First-principles data

compound; case; theory; remark; binding energy (positive if bound) relative to 2 separate atoms of interstitial F 4.7 Å into the amorphous SiO2 (Fermi level at the VBM of monoclinic HfO2) [eV]
an O vacancy with added 2 F near the interface of monoclinic HfO2(001) on amorphous SiO2; 0.2 Å into the monoclinic HfO2 from interface 1; r2SCAN; "one site in one model; the defect moves or rebonds away from this site; includes a wider rearrangement of the stack; not checked against measurements"; 3.96